Task: estimate the optB88-vdW//rev-vdW-DF2 result for MoBr4 adsorbed on the Mo(110) surface precovered with 5.3 × 10^14 I atoms/cm² (A = 1.12 nm²) (remark: the same calculation in rev-vdW-DF2 missed its lab check on clean surfaces; the layer rearranges into a higher form than its reference, and a lower one may exist; an adsorbed state may be short-lived; it may split as it lands).
Answer: shift in adsorption energy vs. the clean surface (positive if weaker) 3.26 eV

Task: estimate the optB88-vdW//rev-vdW-DF2 result for atomic H adsorbed on Ru(0001) precovered with 1.3 dmbd per nm² (1.59 nm² cell, dmbd: 2,3-dimethylbutadiene) (remark: the same calculation in rev-vdW-DF2 missed its lab check on clean surfaces; the clean surface's cell may differ in width).
Answer: shift in adsorption energy vs. the clean surface (positive if weaker) 0.09 eV